Simulation summary

Compound; System; Functional; Remark; Gain in integrated IR intensity per cell, taken as that of one line of matching height [km/mol]
α-cristobalite SiO2(101) with 4.9 single silanols per nm²; gain peak (mostly the antisymmetric N-C stretch of CH3 bonded to N) in the infrared difference spectrum (after less before, reacting groups only, field normal to the surface, 20 cm-1 line width) of the step O-SiMe3* + SiH(NMe2)3 → O-SiH(NMe2)2* + SiMe3(NMe2) (earlier: SiMe3(NMe2) binds at O-H and loses NMe2 as HNMe2), 1.6 nm² cell; r2SCAN+rVV10; "not checked against measurements; the product may have lower forms"; 17
H/Si(100)-(2×1) at 1 ML coverage (one H on each dimerized Si); gain peak (mostly the C-C stretch of CH3 bonded to C) in the infrared difference spectrum (after less before, reacting groups only, field normal to the surface, 20 cm-1 line width) of the step Si-H* + Mo(NtBu)2(NMe2)2 → Si-Mo(NtBu)2(NMe2)* + HNMe2, A_cell = 1.2 nm²; r2SCAN+rVV10; "not checked against measurements; the product may have lower forms"; 10